compound	symmetry	system	theory	remark	net magnetization [Bohr magnetons per atom]
Ta2Ti2CN3	Pm	on the lattice of Ta2W2CN3	LAK	-	0.31
Mn₃Pt	Pm-3m, No. 221	+1% (110) biaxial strain	PBEsol+SOC	doubtful	0.48